DFT results

1. Cs5SbO (space group No. 71): r²SCAN+rVV10 electron band mass 0.26 m₀
2. PtGaTaO6 (space group No. 102): DFT (r2SCAN) electron band mass 0.63 m₀
3. C3H10Cl5Hg2N (space group No. 2): r²SCAN+rVV10 electron band mass 0.90 m₀
4. C8H8Br2O6 (space group No. 14): r²SCAN+rVV10 electron band mass 3.70 m₀
5. Cs2BaZnF6 (space group No. 225): DFT (r2SCAN) electron band mass 0.45 m₀
6. InSb3Se6 (space group P21/m): r²SCAN+rVV10 electron band mass 0.25 m₀
7. MnUO4 (space group No. 74): r²SCAN+U electron band mass 10.00 m₀
8. Fe(CO3)(O2) (space group No. 1): r²SCAN+U+rVV10 electron band mass 18.00 m₀